1. beta-CaB2H8 (P42/m), V_H^× (site 3 of 3), periodic cell with 44 atoms: DFT-HSE06 theoretical largest gap near EF 3.079 eV, theoretical energy gap between occupied and unoccupied states 2.209 eV, total spin moment per cell 1 μB, highest spin moment of any atom 0.116 μB
2. Pt3Ag2 (R-3m), (10-11) surface, 9.6 Å film: PET-OMat-S (machine-learned potential) surface energy per unit area 1.41 J m-2
3. intermetallic Pt5Al (P4/mmm): DFT-PBEsol elastic constant C33 331.1 GPa, elastic constant C44 83.21 GPa, Poisson's ratio from the Hill-averaged bulk and shear moduli 0.374, polycrystalline longitudinal sound velocity 4.330 km s⁻¹, isotropic aggregate VS 1.944 km s⁻¹, Debye temperature ΘD from the average sound velocity 266.4 K
4. chalcopyrite silver aluminum ditelluride: DFT-HSE06 K0 45 GPa
5. intermetallic Ba2Pt2Al (10-10) (R-3m), 3.8 Å thick film: SCAN+rVV10 (remark: doubtful: the cells may differ in a second way, such as a distortion that only some of them made, so their differences needn't come from the stated change) E_vac − EF 2.43 eV
6. Ti8C3N4 (C2/m): DFT-r2SCAN unit-cell edge length a 8.528 angstrom, unit-cell parameter b 8.537 angstrom, c lattice constant 6.026 angstrom
7. KZnSb (P-6m2), (11-20) surface, 6.7 Å film: optPBE-vdW (remark: doubtful: it includes the strain energy of another functional's geometry) surface energy per unit area 0.47 J m-2
8. tantalum niobium vanadium nitride Ta2NbVN4 (P-6m2): DFT-PBEsol (remark: without LO-TO splitting) highest Γ-point phonon frequency 634 cm⁻¹
9. uranium vanadium oxide UV2O6 (P-31m), Vac_O^×, periodic cell with 27 atoms: HSE03 total spin moment per cell 14 μB, highest spin moment of any atom 1.414 μB
10. AgAlSiTeSe3 (P1): MACE-MPA-0 (machine-learned potential) average volume per atom 27.1 Å^3/atom
11. intermetallic Mg2Ru2Sn, (100)-oriented slab, around 10 Å in thickness, indices relative to the ordered structure's axes, outermost Mg exchanged for Cd: HISS (remark: doubtful: the cells may be in different spin or electronic states, so their differences needn't come from the stated change) E_vac − EF 3.89 eV
12. GdCuO2 (R-3m), (11-20) surface, 7.2 Å film: SevenNet-l3i5 (machine-learned potential) surface energy per unit area 0.85 J m-2
13. indium chromium oxide InCrO3 (Pnma), (001) slab, 5.2 Å thick film: DFT-PBEsol (remark: not the ground state) theoretical bandgap energy 0.00 eV
14. lithium gallium germanide Li2Ga22Ge3 (P1), intermediate pair configuration: DFT-r2SCAN (remark: doubtful: it includes the strain energy of another functional's geometry) pair interaction energy E_int (negative values indicate attraction) -0.883 eV
15. LaZrNi2Ge2 (P-3m1), (11-20) surface, 6.3 Å film: r2SCAN+rVV10 density of states within about 0.2 eV of the Fermi energy 0.855 states/eV per atom
16. intermetallic ZnAl3 (110) (P4/mmm), 4.0 Å thick film: WC E_vac − EF 4.40 eV